Computed values

1. YMn2B2C [I4/mmm]: r2SCAN density 5.30 g/cm³, energy above competing phases 99 meV/atom, cohesive energy 5.48 eV/atom, states at Fermi level 0.33 per eV per atom
2. TlO(OH) [P2_1/c]: r2SCAN+rVV10 volume 11.1 Å³ per atom
3. Nb5Te4 [I4/m]: r2SCAN net moment 0.00 μB per atom
4. Cs3Mo2O8 [C2/c]: r2SCAN+U shear modulus 8 GPa, Young's modulus 20 GPa